First-principles data

Q: What does HSE06 give for MnTcO3 (#155)?
A: The calculated energy band gap is 2.56 eV.

Task: estimate the HSE06 result for K3Au3Bi2 (#166).
Answer: calculated energy band gap 1.20 eV

Task: estimate the HSE06 result for FeSO4·5H2O (#2).
Answer: calculated energy band gap 4.30 eV

Q: What does HSE06 give for Mn4OF6 (P42/nmc)?
A: The calculated energy band gap is 4.00 eV.